DFT results

Task: estimate the r2SCAN+rVV10 result for the (11-1) surface of NbIrTe4 [P2/m] (remark: perhaps lowered by a distortion).
Answer: specific surface energy 0.17 J/m^2

Q: What does DFT-r2SCAN give for the (011) surface plane of Mg5Rh14B10 [Fmmm]?
A: The specific surface energy is 1.82 J/m^2.

Q: What does r2SCAN+rVV10 give for the (01-12) surface of P4O9 [R-3c]?
A: The specific surface energy is 0.19 J/m^2.

Task: estimate the DFT-r2SCAN result for the (001) surface plane of Sr23BeHf4O32 [Cm].
Answer: specific surface energy 0.69 J/m^2